Computed values

[r²SCAN ΔSCF on HSE06 geometries] amorphous SiO₂ on an amorphous InGaZnO₄ substrate (structural model 2), O atom (bonded to 1 Zn at 1.90 Å, 1 Mg at 1.96 Å and 1 In at 2.07 Å; bonded to the added Mg; 2.1 Å into the amorphous InGaZnO4 from the interface) at Mg on Ga's site with added H (charge 0; 3.3 Å into the amorphous InGaZnO4 from the interface) in a stack (remark: atoms' shifts narrowly missed their lab check; one small model of the interface): O 1s binding energy shift with respect to the same atom without the defect = -0.60 eV
[r²SCAN ΔSCF on r²SCAN+rVV10 geometries] α-cristobalite SiO₂(101) surface with 4.9 single silanol groups per nm², O atom (in C4H10GaO3; bonded to 2 O) of the adsorbed product of the step O-GaEt2* + O3 → O-GaEt(OOOEt)* (earlier: GaEt3 binds at O-H and loses Et as C2H6), coverage 0.61 per nm² (remark: not checked against measurements; the product may have lower forms; less sure, as electrons probably drifted into a level that the hole pulls down): O 1s CLS vs. O bonded to 2 O in gas-phase O₃ = -7.39 eV, final-state (screening) contribution to the O 1s core-level binding-energy shift relative to O bonded to 2 O in gaseous O₃ = -2.21 eV
[r²SCAN ΔSCF] amorphous 5:1:6 indium-gallium-zinc oxide, hydroxyl's O at interstitial H (charge -1; with two electrons trapped on metals) (remark: a learned potential made the glass; without the cell's charged background, about 0.2 eV higher per unit of positive charge; most sites may ionize in a larger cell; some sites aren't minima in HSE06; most sites include a lasting rearrangement of the glass; most sites are probably less stable than at charge +1): O 1s core-level shift (CLS) from the mean O 1s binding energy of the defect-free film, averaged over the 7 sites with 1 In and 2 Zn nearest neighbours = 1.52 eV
[r²SCAN ΔSCF] amorphous 3:2:1 indium-gallium-zinc oxide, O atom (neighbours Ga at 1.86 Å (which has 4 O), In at 2.24 Å (5 O), In at 2.26 Å (7 O), In at 2.32 Å (5 O)), defect-free, quenched sample 6 (remark: not checked against measurements; a learned potential made the glass): O 1s core-level shift (CLS) from the mean O binding energy in the pristine film = -0.02 eV
[r²SCAN ΔSCF on HSE06 geometries] amorphous SiO₂ with a monoclinic HfO₂(001) overlayer, O atom (bonded to 2 Si at 1.60 to 1.61 Å with an angle of 145°; 7.5 Å from the defect's centre; 4.9 Å into the amorphous SiO2 from the other interface) at interstitial H (charge +1; 1.3 Å into the amorphous SiO2 from the interface) in a stack (remark: atoms' shifts narrowly missed their lab check; one small model of the interface; includes this model's interface dipole): ΔBE of O 1s (reference: mean line inside monoclinic HfO₂, defect absent) = 1.99 eV
[HSE06 ΔSCF on r²SCAN geometries] amorphous ternary oxide containing indium and zinc in a mole ratio of 1 to 5, O atom (neighbours Zn at 1.96 Å (which has 4 O), Zn at 2.01 Å (4 O), Zn at 2.04 Å (4 O), In at 2.17 Å (3 O); 2.91 Å from the defect) at an O vacancy (charge 0; the missing O was bonded to 2 In and 2 Zn; nearest metals In at 1.7 Å, Zn at 1.9 Å, Zn at 2.1 Å, In at 2.9 Å and Zn at 3.2 Å) (remark: not checked against measurements; a learned potential made the glass; it may ionize in a larger cell): O 1s core-level shift (CLS) from the mean O binding energy in the pristine film = -0.44 eV
[PBEsol ΔSCF on r²SCAN+rVV10 geometries] clean (110) surface of InAs, O atom (in ClMoO2; bonded to Mo, and to In of the surface; one of 2 alike) of the adsorbed product of the step MoO2Cl2 → MoO2Cl* + Cl*, coverage 0.64 per nm² (remark: not checked against measurements; the product may have lower forms; less sure, as electrons probably drifted into a level that the hole pulls down): O 1s BE shift (reference: O attached to Mo in MoO₂Cl₂ vapor) = -2.71 eV
[HSE06 ΔSCF on r²SCAN geometries] ZrHfO₄ in Pc, Ga–Ga complex (Ga(Hf)–Ga(Hf)), polar orthorhombic phase, Hf and Zr in alternate (001) planes, charge -2, atom: O with 1 Ga at 1.92 Å and 2 Zr at 2.02 to 2.16 Å, 1.9 Å from the defect (remark: such values missed their lab check): oxygen 1s core-electron binding energy minus its value at the same site in the defect-free lattice = -1.08 eV, O 1s core-level binding energy shift relative to the average over O sites in the perfect crystal = -0.84 eV
[r²SCAN ΔSCF] monoclinic HfO₂ in P2₁/c, Cu–Lu complex (Cuᵢ–Lu(Hf)), charge +2, atom: O with 1 Cu at 1.82 Å, 2 Hf at 2.18 Å and 1 Lu at 2.30 Å, 1.8 Å from the defect (remark: such values missed their lab check; less sure, as charge may have moved towards the hole): oxygen 1s core-electron binding energy minus its value at the same site in the defect-free lattice = 1.09 eV, O 1s core-level binding energy shift relative to the average over O sites in the perfect crystal = 0.85 eV, core-hole screening component of the oxygen 1s XPS chemical shift vs. the same crystallographic site in the defect-free crystal = -0.56 eV
[PBEsol ΔSCF on r²SCAN+rVV10 geometries] bare, unpassivated (-111) surface of the monoclinic polymorph of ZrO₂, O atom (in C12H10Co2O6; bonded to C; one of 4 alike) of reacted dicobalt hexacarbonyl tert-butylacetylene (rearranged), coverage 0.75 per nm² (remark: not checked against measurements; other products may be lower; less sure, as electrons probably drifted into a level that the hole pulls down): core-level O 1s binding-energy shift (relative to O bonded to C in gaseous CCTBA) = -0.64 eV
[LAK ΔSCF on r²SCAN geometries] o-phase Hf₀.₅Zr₀.₅O₂ MIM stack with TiN(111) as both electrodes, added O atom (bonded to 4 Ti at 1.90 to 2.01 Å; 2.6 Å into the electrode from the electrode's outer plane that the polarization points towards) at interstitial O (2.6 Å into the electrode from the electrode's outer plane that the polarization points towards) in a stack (remark: atoms' shifts narrowly missed their lab check; one small model of the interface; a lower structure may be missing; the stack's own moments are left out; the shift's zero is unsure by a few tenths of an eV; includes this model's interface dipole): O 1s core-level shift from the average 3–5.5 Å-from-metal line of undefected orthorhombic Hf₀.₅Zr₀.₅O₂ = -1.35 eV
[PBEsol ΔSCF on r²SCAN geometries] TaN(001)–amorphous HfO₂–TaN(001) junction with O added at an areal density of 4.8 nm⁻², added O atom (bonded to 4 Ta at 1.99 to 2.07 Å; 3.2 Å into the electrode from the electrode's outer plane) at interstitial O (3.2 Å into the electrode from the electrode's outer plane) in a stack (remark: atoms' shifts narrowly missed their lab check; one small model of the interface; the stack has a lower, rebuilt form; includes a wider rearrangement of the stack; the shift's zero is unsure by a few tenths of an eV; includes this model's interface dipole): E_B(O 1s) − ⟨E_B⟩(O 1s in defect-free amorphous HfO₂, 3–5.5 Å from the metal) = 0.59 eV, O 1s initial-state BE shift relative to the average for atoms between 3 and 5.5 Å from the metal in pristine amorphous HfO₂ = 1.06 eV, final-state contribution to the O 1s core-level shift relative to the average line 3 to 5.5 Å from the metal in defect-free amorphous HfO₂ = -0.47 eV
[LAK ΔSCF on r²SCAN geometries] amorphous ternary oxide containing indium and zinc in a mole ratio of 2 to 1, O atom (neighbours Zn at 2.03 Å (which has 4 O), In at 2.17 Å (5 O), In at 2.18 Å (5 O), In at 2.31 Å (5 O)), defect-free, quenched sample 4 (remark: not checked against measurements; a learned potential made the glass): O 1s core-level shift (CLS) from the mean O binding energy in the pristine film = 0.57 eV
[HSE06 ΔSCF on HSE06+D3(BJ) geometries] non-crystalline HfO₂ on top of a single WS₂ monolayer, O atom (bonded to 4 Hf at 2.08 to 2.41 Å; 4.6 Å from the defect's centre; 5.2 Å into the amorphous HfO2 from the other interface) at an O vacancy (charge +2; 4.2 Å into the amorphous HfO2 from the interface) in a stack (remark: atoms' shifts narrowly missed their lab check; one small model of the interface): O 1s core-electron binding energy shift (ΔCEBE), zeroed at the interior average of the amorphous HfO₂ film without the defect = 0.79 eV
[r²SCAN ΔSCF on HSE06 geometries] nitrided SiO2 on Si0.75Ge0.25(110) strained to Si, O atom (bonded to 2 Si at 1.62 Å with an angle of 128°; 3.1 Å from the defect's centre; 2.1 Å into the amorphous SiO2 from the interface) at an N dangling bond (backed by two Si) with O in place of the N (charge 0; 0.1 Å into the amorphous SiO2 from the interface) in a stack (remark: atoms' shifts narrowly missed their lab check; one small model of the interface): O 1s binding energy shift with respect to the same atom without the defect = -0.26 eV
[r²SCAN ΔSCF] amorphous 2:1:2 indium-gallium-zinc oxide, O atom (of those within 4 Å) whose 1s level changes most at an O vacancy holding one H (charge -1; with two electrons trapped on metals) (remark: not checked against measurements; a learned potential made the glass; without the cell's charged background, about 0.2 eV higher per unit of positive charge; most sites may ionize in a larger cell; some sites aren't minima in HSE06; some sites include a lasting rearrangement of the glass; most sites are probably less stable than at charge +1): mean O 1s core-level binding-energy shift over 25 sites (relative to the O mean in the defect-free film) = -0.14 eV, O 1s binding energy minus its mean over O atoms in the defect-free film, lowest of 25 sites = -0.92 eV, O 1s core-level binding energy shift relative to the O average in the defect-free film (maximum over 25 sites) = 1.08 eV, O 1s core-level shift (CLS) from the mean O 1s binding energy of the defect-free film, averaged over the 3 sites with 3 In and 1 Zn nearest neighbours = 0.41 eV, O 1s BE shift vs. the defect-free film's O mean (average of the 3 sites with 1 In, 1 Ga, and 1 Zn nearest neighbors) = -0.27 eV, O 1s core-level shift (CLS) from the mean O 1s binding energy of the defect-free film, averaged over the 3 sites with 1 In and 2 Zn nearest neighbours = -0.52 eV
[PBEsol ΔSCF on HSE06 geometries] a-HfO₂ on a-InGa₃Zn₂O₈, O atom (bonded to 1 Zn at 1.99 Å and 2 Hf at 1.99 to 2.14 Å; at the interface) in a stack (remark: atoms' shifts narrowly missed their lab check; one small model of the interface): core-level O 1s binding-energy shift (relative to the mean line inside the atom's own layer) = -0.77 eV, initial-state part of the O 1s shift (relative to the mean line inside the atom's own layer) = -0.72 eV, final-state (screening) part of the O 1s shift (relative to the mean line inside the atom's own layer) = -0.05 eV
[HSE06 ΔSCF on r²SCAN+rVV10 geometries] clean (110) surface of GaAs, O atom (bonded to C and Si; one of 2 alike) of intact adsorbed Si(OEt)4, coverage 0.74 per nm² (remark: not checked against measurements): binding-energy shift ΔE_b of the O 1s photoelectron line from that of O bound to C and Si in gaseous tetraethyl orthosilicate (TEOS) = 0.27 eV
[LAK ΔSCF on r²SCAN geometries] amorphous In-Ga oxide (In:Ga = 3:1), O atom (neighbours Ga at 1.86 Å (which has 4 O), In at 2.09 Å (5 O), In at 2.22 Å (5 O); 2.57 Å from the defect) at an O vacancy (charge 0; the missing O was bonded to 3 In and 1 Ga; nearest metals Ga at 1.6 Å, In at 2.0 Å, In at 2.3 Å, In at 2.7 Å and Ga at 3.4 Å) (remark: not checked against measurements; a learned potential made the glass; it may ionize in a larger cell): O 1s core-level shift (CLS) from the mean O binding energy in the pristine film = 0.05 eV
[r²SCAN ΔSCF] amorphous ternary oxide containing gallium and zinc in a mole ratio of 2 to 1, O atom (neighbours Ga at 1.80 Å (which has 4 O), Ga at 1.89 Å (3 O), Zn at 1.93 Å (4 O); 2.68 Å from the defect) at interstitial H (charge -1; as H on metal; nearest metals Ga at 1.6 Å, Ga at 3.3 Å, Ga at 3.4 Å, Ga at 3.5 Å and Ga at 3.5 Å) (remark: not checked against measurements; a learned potential made the glass; usually not the lowest form at this charge; without the cell's charged background, about 0.2 eV higher per unit of positive charge): O 1s core-level shift (CLS) from the mean O binding energy in the pristine film = 0.07 eV
[HSE06 ΔSCF] o-Hf₀.₅Zr₀.₅O₂(100) on a-SiO₂, O atom (bonded to 1 Si at 1.62 Å, 1 Hf at 2.10 Å and 1 Zr at 2.42 Å; 3.1 Å from the defect's centre; at the interface) at an O vacancy with added 2 H (charge 0; 0.9 Å into the orthorhombic Hf0.5Zr0.5O2 from the interface) in a stack (remark: atoms' shifts narrowly missed their lab check; one small model of the interface; the alloy is an ordered stand-in): O 1s core-level shift from the average line within undefected orthorhombic-phase Hf₀.₅Zr₀.₅O₂ = 0.18 eV
[r²SCAN ΔSCF] amorphous Al2O3 between W(110) electrodes with 6.2 more O per nm², O atom (bonded to 3 Al at 1.75 to 1.80 Å; 2.4 Å from the defect's centre; 3.4 Å into the amorphous Al2O3 from the electrode's outer plane) at F on O's site (1.8 Å into the amorphous Al2O3 from the electrode's outer plane) in a stack (remark: atoms' shifts narrowly missed their lab check; one small model of the interface; the stack has a lower, rebuilt form; includes a wider rearrangement of the stack; atoms move off their sites): O 1s binding energy shift with respect to the same atom without the defect = -0.49 eV
[r²SCAN ΔSCF] amorphous 2:1:3 indium-gallium-zinc oxide, O atom (neighbours Ga at 1.86 Å (which has 4 O), Zn at 1.89 Å (4 O), Zn at 2.02 Å (4 O); 3.76 Å from the defect) at an O vacancy holding one H (charge -1; as H on metal; the missing O was bonded to 2 In and 1 Ga; nearest metals Ga at 2.0 Å, In at 2.4 Å, In at 2.4 Å, Zn at 3.1 Å and Ga at 3.1 Å) (remark: not checked against measurements; a learned potential made the glass; it may ionize in a larger cell; metals trap two of the electrons, and in HSE06 such forms are almost never as stable as charge +1; includes a lasting rearrangement of the glass; without the cell's charged background, about 0.2 eV higher per unit of positive charge): O 1s core-level shift (CLS) from the mean O binding energy in the pristine film = -0.09 eV
[HSE06 ΔSCF] amorphous HfO2 on amorphous Al2O3, O atom (bonded to 1 Al at 1.70 Å and 1 Hf at 1.90 Å with an angle of 147°; 1.5 Å from the defect's centre; 0.4 Å into the amorphous Al2O3 from the interface) at an O vacancy (charge +2; 0.5 Å into the amorphous Al2O3 from the interface) in a stack (remark: atoms' shifts narrowly missed their lab check; one small model of the interface; includes a wider rearrangement of the stack): O 1s core-electron binding energy shift (ΔCEBE), zeroed at the interior average of the amorphous Al₂O₃ film without the defect = -0.28 eV